Calculated properties

encounter complex in the gas-phase protolytic reaction of VCl4 with H2O2 yielding V(OOH)Cl3 and HCl, spin doublet; ωB97X-D3(BJ); H-Cl distance (bond that the reaction forms): 2.28 Å; H-Cl Mayer bond order (bond that the reaction forms): 0.08
encounter complex in the gas-phase protolytic reaction of Rh(CH3O)2Cl with CH3OH yielding Rh(CH3O)3 and HCl, spin multiplicity 1; ωB97X-D3(BJ); H-Cl distance (bond that the reaction forms): 3.53 Å; H-Cl Mayer bond order (bond that the reaction forms): 0.00
saddle point for the gas-phase VOCl3 + H2O2 → VO(OOH)Cl2 + HCl protonolysis reaction, on the singlet potential energy surface; ωB97X-D3(BJ); H-Cl distance (forming bond): 1.46 Å; H-Cl Mayer bond order (forming bond): 0.62